HSE06 predicts that Zn substituting for Cu in Ca4Cu [P-421c] (12.5% Zn) has a near-Fermi-level density of states (DOS, window half-width ≈ 0.4 eV) of 0.786 states/eV per atom.
SevenNet-0 (machine-learned potential) predicts that cubic Al4AsP3 [No. 221] has a volume per atom of 16.9 A^3/atom.
PET-MAD-S 1.6 (machine-learned potential) predicts that a substitutional Y impurity at the Sr site (Y_Sr) in tetragonal Sr2PtNSb [No. 123] (1-in-12 replacement) has a ΔE_sub of -0.26 eV.
SCAN gives tetragonal Ir3PtAl4 [No. 123] a near-Fermi-level density of states (DOS, window half-width ≈ 0.4 eV) of 0.183 states/eV per atom.
vdW-DF-C09 predicts that orthorhombic HPbOI (010) [No. 62] (d_slab = 4.2 Å) has an ionization potential (IP) of 5.40 eV.
HSE06 gives orthorhombic CdZn4SeTe4 (100) [No. 44] (d_slab = 4.3 Å) an average nearest-neighbor distance of 2.531 Å, a film thickness (nucleus to nucleus) of 3.170 Å and a minimum nearest-neighbour distance of 2.420 Å.
r2SCAN gives Sr2YScAu4Zn4 [C2/m] a calculated electronic band gap of 0.00 eV.
HSEsol predicts that tetragonal Hf5CuZn4 (101) [No. 123] (d_slab = 9.5 Å) has a work function φ of 4.07 eV.
r2SCAN+SOC predicts that Hf substituting for Zr (site 1 of 2) in Zr2Ti3NbN6 [P3m1] (1 in 8) has a ΔE_sub of 0.03 eV.
PBEsol gives orthorhombic Ta2RuCo3Ni2 [No. 65] a bulk modulus K of 261 GPa.
rVV10 gives cubic FeW3 (110) [No. 225] (d_slab = 8.7 Å) a near-Fermi-level density of states (DOS, window half-width ≈ 0.2 eV) of 1.040 states/eV per atom, a spin polarization near EF of -0.29 % and a largest local magnetic moment (spin contribution) of 1.836 μB.
r2SCAN predicts that tetragonal Y4Ga2N (001) [No. 139] (d_slab = 22.3 Å) has a calculated electronic band gap of 0.00 eV.
r2SCAN+D3(BJ) gives a nanosheet of tetragonal Ni5SiSe2 [No. 139] (layer number N = 1) a near-Fermi-level density of states (DOS, window half-width ≈ 0.2 eV) of 0.563 states/eV per atom.
r2SCAN+SOC gives a neutral Sn-on-In antisite (Sn_In) in triclinic BaPt2InSn [No. 2] (supercell of 30 atoms) a near-Fermi-level density of states (DOS, window half-width ≈ 0.4 eV) of 0.512 states/eV per atom.
PET-OMat-S (machine-learned potential) gives the (110) surface of PrGeSi [Imma] (4.3 Å film) a γ_surf of 0.77 J/m2.
PBEsol gives triclinic Cs3Te2Se2 (110) [No. 2] (d_slab = 8.8 Å) an average nearest-neighbor distance of 3.027 Å, a film thickness (nucleus to nucleus) of 6.705 Å and a minimum nearest-neighbour distance of 2.410 Å.
HSE06 predicts that monoclinic Ge2Si9C [No. 8] has a calculated largest gap near EF of 0.958 eV and a calculated gap between the highest occupied and lowest unoccupied levels of 0.958 eV.
HSE06 gives monoclinic FrAsSe3 (100) [No. 4] (d_slab = 19.8 Å) an ionization potential (IP) of 4.37 eV.
PET-OMat-S (machine-learned potential) predicts that a neutral vacant Au site (Va_Au) (next to 4 Au and 4 Sn) in monoclinic Ca3Au9Sn2 [No. 12] (28-atom supercell, referenced to the pure elements) has a formation energy E_f of 0.74 eV.
r2SCAN predicts that a neutral S vacancy (next to 1 In and 2 Sc) in a sheet of ScInS3 (20-atom cell, from the pure elements) has a formation energy E_f of 2.12 eV.
PBEsol gives trigonal K3Cl2I (11-20) [No. 164] (d_slab = 9.2 Å) a CBM depth below vacuum of 1.61 eV.
PBEsol predicts that CoCu3Al4 [P4/mmm] has a net magnetic moment μ of 0.04 μB/atom.
r2SCAN+rVV10 gives a neutral vacant Cu site (Va_Cu) (next to 12 Cu, 1 La and 1 Ni) in triclinic LaNiCu11 [No. 2] (supercell of 26 atoms) a near-Fermi-level density of states (DOS, window half-width ≈ 0.4 eV) of 0.369 states/eV per atom.
PBEsol predicts that orthorhombic lithium peroxide (110) [No. 62] (d_slab = 7.9 Å) has an ionization potential (IP) of 4.50 eV.